DFT results

## glassy InGaZnO₄, O atom (bonded to 1 In, 2 Ga and 1 Zn; 3.55 Å from the defect) at interstitial H (charge -1; as a hydroxyl; nearest metals Zn at 2.3 Å, Ga at 2.3 Å, In at 2.6 Å, Ga at 2.7 Å and Ga at 3.2 Å)
r2SCAN results
remark: not checked against measurements; a learned potential made the glass; it may ionize in a larger cell; metals trap two of the electrons, and in HSE06 such forms are almost never as stable as charge +1; includes a lasting rearrangement of the glass; without the cell's charged background, about 0.2 eV higher per unit of positive charge; with the core hole its sign may differ
initial-state O 1s binding-energy shift (relative to its element's mean in the defect-free film): -0.35 eV
initial-state O 1s binding-energy shift (relative to the same atom without the defect): -0.10 eV

## amorphous In-Ga-Zn oxide (In:Ga:Zn = 2:1:1), O atom (bonded to 2 In and 2 Zn; 3.09 Å from the defect) at an O vacancy holding one H (charge -1; as H on metal; the missing O was bonded to 2 In and 2 Zn; nearest metals Zn at 1.5 Å, In at 2.1 Å, In at 2.2 Å, Zn at 2.4 Å and In at 3.4 Å)
r2SCAN results
remark: not checked against measurements; a learned potential made the glass; it may ionize in a larger cell; metals trap two of the electrons, and in HSE06 such forms are almost never as stable as charge +1; without the cell's charged background, about 0.2 eV higher per unit of positive charge; with the core hole its sign may differ
initial-state O 1s binding-energy shift (relative to its element's mean in the defect-free film): 0.32 eV
initial-state O 1s binding-energy shift (relative to the same atom without the defect): 0.10 eV

## amorphous indium gallium oxide with an atomic In:Ga ratio of 1:1, O atom (bonded to 4 In; 2.96 Å from the defect) at interstitial H (charge -1; as a hydroxyl; nearest metals Ga at 2.4 Å, In at 2.6 Å, Ga at 2.9 Å, Ga at 3.0 Å and Ga at 3.1 Å)
r2SCAN results
remark: not checked against measurements; a learned potential made the glass; metals trap two of the electrons, and in HSE06 such forms are almost never as stable as charge +1; includes a lasting rearrangement of the glass; without the cell's charged background, about 0.2 eV higher per unit of positive charge; with the core hole its sign may differ
initial-state O 1s binding-energy shift (relative to its element's mean in the defect-free film): -0.23 eV
initial-state O 1s binding-energy shift (relative to the same atom without the defect): 0.04 eV

## amorphous In-Zn oxide (In:Zn = 1:5), O atom (bonded to 1 In and 3 Zn; 3.91 Å from the defect) at an O vacancy (charge +2; the missing O was bonded to 4 Zn; nearest metals Zn at 2.0 Å, Zn at 2.4 Å, Zn at 2.4 Å, Zn at 2.5 Å and Zn at 3.2 Å)
r2SCAN results
remark: not checked against measurements; a learned potential made the glass; includes a lasting rearrangement of the glass; without the cell's charged background, about 0.2 eV higher per unit of positive charge; with the core hole its sign may differ
initial-state O 1s binding-energy shift (relative to its element's mean in the defect-free film): 0.05 eV
initial-state O 1s binding-energy shift (relative to the same atom without the defect): 0.44 eV

## amorphous gallium zinc oxide with an atomic Ga:Zn ratio of 2:1, O atom (bonded to 2 Ga and 1 Zn; to 2 Ga and 2 Zn without the defect; 2.92 Å from the defect) at an O vacancy holding one H (charge +1; as H on metal; the missing O was bonded to 2 Ga and 1 Zn; nearest metals Ga at 1.8 Å, Zn at 2.2 Å, Ga at 2.8 Å, Ga at 3.1 Å and Ga at 3.3 Å)
r2SCAN results
remark: not checked against measurements; a learned potential made the glass; without the cell's charged background, about 0.2 eV higher per unit of positive charge; with the core hole its sign may differ
initial-state O 1s binding-energy shift (relative to its element's mean in the defect-free film): -0.59 eV
initial-state O 1s binding-energy shift (relative to the same atom without the defect): -0.17 eV

## amorphous In-Ga-Zn-O (In:Ga:Zn = 1:3:6), O atom (bonded to 1 Ga and 3 Zn; 3.52 Å from the defect) at an O vacancy holding one H (charge -1; as H on metal; the missing O was bonded to 1 In, 1 Ga and 2 Zn; nearest metals Ga at 1.9 Å, Zn at 2.0 Å, Zn at 2.3 Å, In at 2.9 Å and Zn at 3.5 Å)
r2SCAN results
remark: not checked against measurements; a learned potential made the glass; it may ionize in a larger cell; metals trap two of the electrons, and in HSE06 such forms are almost never as stable as charge +1; without the cell's charged background, about 0.2 eV higher per unit of positive charge; with the core hole its sign may differ
initial-state O 1s binding-energy shift (relative to its element's mean in the defect-free film): 0.56 eV
initial-state O 1s binding-energy shift (relative to the same atom without the defect): 0.01 eV

## glassy In₂O₃, O atom (bonded to 3 In; 3.54 Å from the defect) at an O vacancy (charge 0; the missing O was bonded to 4 In; nearest metals In at 1.6 Å, In at 1.8 Å, In at 2.2 Å, In at 2.5 Å and In at 3.6 Å)
r2SCAN results
remark: not checked against measurements; a learned potential made the glass; with the core hole its sign may differ
initial-state O 1s binding-energy shift (relative to its element's mean in the defect-free film): -0.39 eV
initial-state O 1s binding-energy shift (relative to the same atom without the defect): 0.33 eV

## amorphous In-Ga-Zn-O (In:Ga:Zn = 10:1:1), O atom (bonded to 3 In and 1 Ga; 3.37 Å from the defect) at an O vacancy holding two H (charge +2; as one H on metal and a hydroxyl; the missing O was bonded to 4 In; nearest metals In at 2.1 Å, In at 2.2 Å, In at 2.3 Å, In at 2.3 Å and In at 3.4 Å)
r2SCAN results
remark: not checked against measurements; a learned potential made the glass; without the cell's charged background, about 0.2 eV higher per unit of positive charge; with the core hole its sign may differ
initial-state O 1s binding-energy shift (relative to its element's mean in the defect-free film): 0.73 eV
initial-state O 1s binding-energy shift (relative to the same atom without the defect): 0.24 eV